Compound; Symmetry; Theory; Formation energy from the elements [eV/atom]
Li5O2(OH); Cm, monoclinic; r2SCAN; -1.84